DFT results

Q: What does DFT (r2SCAN) give for Cu2 Ge1 Se4 Zn1 in #31?
A: The theoretical E<sub>g</sub> is 0.21 eV.
Experimentally, Cu2 Ge1 Se4 Zn1 (phase not stated) has a band gap of 1.63 eV (direct).

Q: What does DFT (PBEsol) give for Fe1 Mn1 Ni2 in #123?
A: The net spin moment is 1.29 μB/atom.

Task: estimate the DFT (r2SCAN) result for Be1 Cu1 Ga1 Se3 in #9.
Answer: conduction-band effective mass 0.16 m_0

Q: What does DFT (PBEsol) give for La2 O5 Si1 in #15 ((001) in-plane biaxial strain of +3%) (remark: doubtful)?
A: The directionally averaged hole effective mass (harmonic mean) is 2.418 m_0.

Q: What does rSCAN give for a sheet of PbI2 (+0.5% biaxial strain in its plane)?
A: The E<sub>vac</sub> − E<sub>CBM</sub> is 3.91 eV.

Q: What does SevenNet-0 (machine-learned potential) give for C5 Ge6 Si5 in #8 (under 4 GPa pressure)?
A: The average volume per atom is 14.1 Å³ per atom.

Task: estimate the hybrid DFT (HSE06) result for Ga2In2P3As in Cc.
Answer: theoretical E<sub>g</sub> 1.37 eV

Task: estimate the DFT (r2SCAN) result for Al1 Au1 Ge1 Se4 in #82.
Answer: compression modulus 41 GPa